- MgBeSi2As2P2 in C2: PET-OMAD-S (machine-learned potential) K0 76 GPa
- Nb2Co7 in C2/m: GGA-PBEsol K0 235 GPa